First-principles data

With r²SCAN, we obtain for an In atom (bonded to 5 O; 3.38 Å from the defect) at an O vacancy holding two H (charge 0; as two H on metals; the missing O was bonded to 1 In and 2 Ga; nearest metals Ga at 1.6 Å, In at 2.2 Å, Ga at 2.5 Å, Zn at 2.9 Å and Ga at 3.6 Å) in underdense amorphous InGaZnO4 of density 5.53 g/cm³ (remark: not checked against measurements; a learned potential made the glass; with the core hole its sign may differ) an In 1s BE shift (initial state only) vs. mean In BE of the defect-free film of -0.52 eV and an initial-state In 1s core-level binding energy shift relative to the same atom in the defect-free structure of -0.26 eV.
With r²SCAN, we obtain for an In atom (bonded to 5 O; 3.55 Å from the defect) at an O vacancy holding two H (charge +2; as one H on metal and a hydroxyl; the missing O was bonded to 2 In, 1 Ga and 1 Zn; nearest metals In at 1.6 Å, Ga at 2.4 Å, In at 2.5 Å, Zn at 2.8 Å and In at 3.7 Å) in amorphous 4:1:1 indium-gallium-zinc oxide (remark: not checked against measurements; a learned potential made the glass; without the cell's charged background, about 0.2 eV higher per unit of positive charge; with the core hole its sign may differ) an In 1s BE shift (initial state only) vs. mean In BE of the defect-free film of 0.06 eV and an initial-state In 1s core-level binding energy shift relative to the same atom in the defect-free structure of -0.01 eV.
Calculations on an In atom (bonded to 6 O; 3.87 Å from the defect) at an O vacancy holding one H (charge +1; as H on metal; the missing O was bonded to 1 In, 1 Ga and 2 Zn; nearest metals Zn at 1.8 Å, Zn at 2.1 Å, In at 2.5 Å, Ga at 2.9 Å and Zn at 3.4 Å) in amorphous In-Ga-Zn oxide (In:Ga:Zn = 4:2:3) with r²SCAN (remark: not checked against measurements; a learned potential made the glass; without the cell's charged background, about 0.2 eV higher per unit of positive charge; with the core hole its sign may differ) yield an In 1s BE shift (initial state only) vs. mean In BE of the defect-free film of 0.05 eV and an initial-state In 1s core-level binding energy shift relative to the same atom in the defect-free structure of 0.25 eV.
Calculations on an In atom (bonded to 6 O; 3.75 Å from the defect) at an O vacancy holding two H (charge 0; as two H on metals; the missing O was bonded to 2 In and 1 Ga; nearest metals Ga at 1.8 Å, In at 2.1 Å, Zn at 3.0 Å, In at 3.2 Å and Zn at 3.4 Å) in amorphous 5:1:6 indium-gallium-zinc oxide with r²SCAN (remark: not checked against measurements; a learned potential made the glass; includes a lasting rearrangement of the glass; with the core hole its sign may differ) yield an In 1s BE shift (initial state only) vs. mean In BE of the defect-free film of -0.21 eV and an initial-state In 1s core-level binding energy shift relative to the same atom in the defect-free structure of -0.42 eV.
With r²SCAN, we obtain for an In atom (bonded to 4 O; 3.33 Å from the defect) at an O vacancy (charge +2; the missing O was bonded to 3 In and 1 Zn; nearest metals In at 2.2 Å, In at 2.6 Å, Zn at 2.7 Å, In at 2.7 Å and In at 3.3 Å) in amorphous 2:1:1 indium-gallium-zinc oxide (remark: not checked against measurements; a learned potential made the glass; includes a lasting rearrangement of the glass; without the cell's charged background, about 0.2 eV higher per unit of positive charge; with the core hole its sign may differ) an In 1s BE shift (initial state only) vs. mean In BE of the defect-free film of 0.57 eV and an initial-state In 1s core-level binding energy shift relative to the same atom in the defect-free structure of 0.11 eV.
Calculations on an In atom (bonded to 5 O; 3.19 Å from the defect) at interstitial H (charge +1; as a hydroxyl; nearest metals In at 2.7 Å, In at 2.8 Å, In at 2.8 Å, Ga at 3.0 Å and In at 3.2 Å) in non-crystalline In-Ga oxide of metal composition In:Ga = 3:1 with r²SCAN (remark: not checked against measurements; a learned potential made the glass; includes a lasting rearrangement of the glass; without the cell's charged background, about 0.2 eV higher per unit of positive charge; with the core hole its sign may differ) yield an In 1s BE shift (initial state only) vs. mean In BE of the defect-free film of 0.14 eV and an initial-state In 1s core-level binding energy shift relative to the same atom in the defect-free structure of -0.01 eV.
Calculations on an In atom (bonded to 6 O; 2.86 Å from the defect) at interstitial H (charge -1; as a hydroxyl; nearest metals Zn at 2.3 Å, Zn at 2.5 Å, In at 2.7 Å, In at 2.9 Å and In at 2.9 Å) in amorphous In-Zn oxide (In:Zn = 2:1) with r²SCAN (remark: not checked against measurements; a learned potential made the glass; it may ionize in a larger cell; metals trap two of the electrons, and in HSE06 such forms are almost never as stable as charge +1; includes a lasting rearrangement of the glass; without the cell's charged background, about 0.2 eV higher per unit of positive charge; with the core hole its sign may differ) yield an In 1s BE shift (initial state only) vs. mean In BE of the defect-free film of -0.03 eV and an initial-state In 1s core-level binding energy shift relative to the same atom in the defect-free structure of 0.11 eV.
With r²SCAN, we obtain for an In atom (neighbours O at 2.04, 2.07, 2.08 and 2.10 Å; nearest metal Ga at 3.14 Å; 2.22 Å from the defect) at an O vacancy (charge +2; the missing O was bonded to 2 In and 1 Ga; nearest metals In at 2.2 Å, In at 2.4 Å, Ga at 2.8 Å, Ga at 3.1 Å and Ga at 3.4 Å) in non-crystalline In-Ga oxide of metal composition In:Ga = 1:1 (remark: not checked against measurements; a learned potential made the glass; includes a lasting rearrangement of the glass; without the cell's charged background, about 0.2 eV higher per unit of positive charge; with the core hole its sign may differ) an In 1s BE shift (initial state only) vs. mean In BE of the defect-free film of 0.71 eV and an initial-state In 1s core-level binding energy shift relative to the same atom in the defect-free structure of 0.85 eV.
With r²SCAN, we obtain for an In atom (bonded to 4 O; 3.52 Å from the defect) at an O vacancy (charge 0; the missing O was bonded to 3 In; nearest metals In at 1.8 Å, In at 1.8 Å, In at 3.0 Å, In at 3.2 Å and In at 3.5 Å) in amorphous 10:1:1 indium-gallium-zinc oxide (remark: not checked against measurements; a learned potential made the glass; with the core hole its sign may differ) an In 1s BE shift (initial state only) vs. mean In BE of the defect-free film of 0.53 eV and an initial-state In 1s core-level binding energy shift relative to the same atom in the defect-free structure of -0.12 eV.
Calculations on an In atom (with a share of the trapped electrons; neighbours O at 2.11, 2.20, 2.20, 2.22 and 2.49 Å; nearest metal In at 2.84 Å; 2.12 Å from the defect) at an O vacancy (charge 0; the missing O was bonded to 3 In and 1 Ga; nearest metals In at 2.0 Å, In at 2.1 Å, In at 2.3 Å, Ga at 2.6 Å and In at 3.5 Å) in amorphous 5:1:3 indium-gallium-zinc oxide with r²SCAN (remark: not checked against measurements; a learned potential made the glass; it may ionize in a larger cell; with the core hole its sign may differ) yield an In 1s BE shift (initial state only) vs. mean In BE of the defect-free film of 0.20 eV and an initial-state In 1s core-level binding energy shift relative to the same atom in the defect-free structure of 0.04 eV.
Calculations on an In atom (bonded to 4 O; to 5 O without the defect; 2.54 Å from the defect) at an O vacancy (charge +2; the missing O was bonded to 4 In; nearest metals In at 2.2 Å, In at 2.5 Å, In at 2.9 Å, In at 3.0 Å and In at 3.6 Å) in amorphous form of In2O3 with r²SCAN (remark: not checked against measurements; a learned potential made the glass; without the cell's charged background, about 0.2 eV higher per unit of positive charge; with the core hole its sign may differ) yield an In 1s BE shift (initial state only) vs. mean In BE of the defect-free film of 0.62 eV and an initial-state In 1s core-level binding energy shift relative to the same atom in the defect-free structure of 0.24 eV.
Calculations on an In atom (with a share of the trapped electrons; neighbours O at 2.15, 2.20, 2.24, 2.25 and 2.27 Å; nearest metal In at 3.13 Å; 1.78 Å from the defect) at an O vacancy (charge 0; the missing O was bonded to 3 In; nearest metals In at 1.8 Å, In at 1.8 Å, In at 2.1 Å, Ga at 3.6 Å and Zn at 3.7 Å) in amorphous In-Ga-Zn oxide (In:Ga:Zn = 3:1:2) with r²SCAN (remark: not checked against measurements; a learned potential made the glass; with the core hole its sign may differ) yield an In 1s BE shift (initial state only) vs. mean In BE of the defect-free film of 0.46 eV and an initial-state In 1s core-level binding energy shift relative to the same atom in the defect-free structure of 0.68 eV.
With r²SCAN, we obtain for an In atom (bonded to 4 O; to 5 O without the defect; 2.62 Å from the defect) at an O vacancy holding two H (charge +2; as one H on metal and a hydroxyl; the missing O was bonded to 2 In and 1 Zn; nearest metals In at 1.9 Å, Zn at 2.3 Å, In at 2.6 Å, Ga at 2.9 Å and Ga at 3.3 Å) in amorphous In-Ga-Zn oxide (In:Ga:Zn = 3:2:1) (remark: not checked against measurements; a learned potential made the glass; without the cell's charged background, about 0.2 eV higher per unit of positive charge; with the core hole its sign may differ) an In 1s BE shift (initial state only) vs. mean In BE of the defect-free film of 0.21 eV and an initial-state In 1s core-level binding energy shift relative to the same atom in the defect-free structure of 0.60 eV.